Calculated properties

formula; theory; result
hexagonal Ti(0001)/enargite Cu3AsS4(110); r2SCAN+rVV10; "shortest film–substrate distance 2.31 Å; interface dipole Δ -0.309 eV"
C15 NdPt2(110)/cubic GaP(110); r2SCAN+rVV10; "shortest film–substrate distance 2.33 Å; interface dipole Δ -1.30 eV"
F-43m ScPtSb(100) on P4/nmm AgLaOS(001); r2SCAN+rVV10; shortest film–substrate distance 2.41 Å
rutile RuO2(100)/cubic CeO2(110); r2SCAN+rVV10; "shortest film–substrate distance 1.91 Å; interface dipole Δ 1.94 eV"
Pm-3m PrMg(110) on F-43m ZnS(110); r2SCAN+rVV10; "shortest film–substrate distance 2.82 Å; interface dipole Δ -0.917 eV"
Fm-3m NaCl(100) on Cmc21 Bi2SiO5(100); r2SCAN+rVV10; "shortest film–substrate distance 2.29 Å; interface dipole Δ -1.13 eV"
fluorite-type NiSi2(110)/triclinic In4Sn3O12(100); r2SCAN+rVV10; "shortest film–substrate distance 1.67 Å; interface dipole Δ 0.00531 eV"
cubic ScAl3(100)/cubic NaCl(100); r2SCAN+rVV10; "shortest film–substrate distance 2.74 Å; interface dipole Δ 1.75 eV"
Pmmn Cu3Al(100) on P42/mnm MgF2(100); r2SCAN+rVV10; "shortest film–substrate distance 1.92 Å; interface dipole Δ 0.138 eV"
cubic TiW(100) [bcc (100)]/cubic In2O3(100); r2SCAN+rVV10; shortest film–substrate distance 1.88 Å
hexagonal Nb3Te4(10-10)/TiO2(101) [I41/amd]; r2SCAN+rVV10; "shortest film–substrate distance 2.34 Å; interface dipole Δ -1.41 eV"
hexagonal ScB2(0001)/4H SiC(0001)B, fit 3; r2SCAN+rVV10; "shortest film–substrate distance 2.38 Å; interface dipole Δ -1.34 eV"
Pm-3m TiIr3(110) on P42/mnm SnO2(110); r2SCAN+rVV10; "shortest film–substrate distance 1.89 Å; interface dipole Δ -1.76 eV"
L12 ScRh3(100)/tetragonal ZrO2(001); r2SCAN+rVV10; "shortest film–substrate distance 2.01 Å; interface dipole Δ 0.336 eV"
I4/mmm NbGa3(001) on Fm-3m MgO(100); r2SCAN+rVV10; "shortest film–substrate distance 2.28 Å; interface dipole Δ 1.24 eV"
tetragonal MoO2(001)/cubic CaO(100); r2SCAN+rVV10; "shortest film–substrate distance 2.12 Å; interface dipole Δ 2.23 eV"
fcc Al(100)/cubic Cu3TaS4(100); r2SCAN+rVV10; shortest film–substrate distance 2.49 Å
cubic ZrC(100)/cubic BaSe(100); r2SCAN+rVV10; "shortest film–substrate distance 3.04 Å; interface dipole Δ 0.905 eV"
rock-salt LiF(100)/cubic Cu3NbSe4(100); r2SCAN+rVV10; shortest film–substrate distance 1.93 Å
orthorhombic Nb2C(100)/trigonal Li2ZrF6(10-10); r2SCAN+rVV10; "shortest film–substrate distance 2.14 Å; interface dipole Δ 0.622 eV"
rock-salt LiF(100)/cubic ZnGa2O4(100), fit 2; r2SCAN+rVV10; "shortest film–substrate distance 1.89 Å; interface dipole Δ -1.04 eV"
hexagonal Nb2GaC(0001)/orthorhombic AlGaN2(100) [wurtzite (11-20)]; r2SCAN+rVV10; "shortest film–substrate distance 2.17 Å; interface dipole Δ 0.645 eV"
rhombohedral Ni3C(01-12)/cubic BAs(110); r2SCAN+rVV10; "shortest film–substrate distance 1.94 Å; interface dipole Δ -0.404 eV"
TiSi2(010) [Cmcm]/cubic KZnF3(100); r2SCAN+rVV10; "shortest film–substrate distance 2.03 Å; interface dipole Δ -0.0499 eV"